Computed values

Cd3SiO5 (space group P4/nmm), +1% biaxial strain parallel to (001) by HSE06@PBE => calculated band gap 2.45 eV
NbSiC2 (space group P6_3mc) by PBEsol => density of states within about 0.2 eV of the Fermi energy 0.399 states/eV per atom
Ga3AlO6 (space group Cm), +1% biaxial strain in the (100) plane, other dimensions held by PBE => electron band mass 0.25 m_0
Ti3Sn3N8 (titanium tin nitride) (space group P-6) by HSE06 => calculated band gap 2.73 eV
ZrTi3O8 (zirconium titanium oxide) (space group Cm), +1.5% biaxial strain parallel to (010) by vdW-DF-C09 => calculated band gap 2.39 eV
LiYAgP2 (lithium yttrium silver phosphide) (space group Pmmm), -1% [010] uniaxial strain by PBEsol => density of states within about 0.2 eV of the Fermi energy 0.406 states/eV per atom, E_strain 0.809 meV per atom, longitudinal stress in uniaxial tension (+) or compression (−) -1.317 GPa
Sn4Se5S3 (space group Cm), Cm ordered phase, 58% dissimilar pairs by PET-MAD-S 1.6+D3(BJ) (machine-learned potential) => volume 24.9 Å3/atom
ScInN2 (scandium indium nitride) (space group P3m1), -0.75% biaxial strain parallel to (0001) by PET-OMat-S+D3(BJ) (machine-learned potential) => volume 14.8 Å3/atom
PbCo2CO (space group Fmmm) by PET-OMat-S (machine-learned potential) (remark: doubtful: it relaxed to a cell whose proportions differ from the given one's by over 8%) => volume 15.7 Å3/atom
Sn2NF4Cl (space group Pmmm) by PBEsol => E_form -1.23 eV atom⁻¹
scheelite SrWO4, 2 GPa by PBE => a 5.441 Å, c-axis lattice parameter 11.98 Å, D_calc 6.283 g cm⁻³, mean nearest-neighbour distance 1.927 Å, minimum first-shell coordination distance d_min of W 1.796 Å, longest W–X distance (X = first-shell neighbor) 1.796 Å [lab value: SrWO4 (scheelite, I41/a) at ambient pressure: density 6.354 g/cm³; SrWO4 (tetragonal, I41/a) at ambient pressure: a = 5.4, c = 11.9 Å]
In2GaAlSb4 (space group P-4m2), -1.2% biaxial strain in the (001) plane by PBE0@PBE => calculated band gap 1.48 eV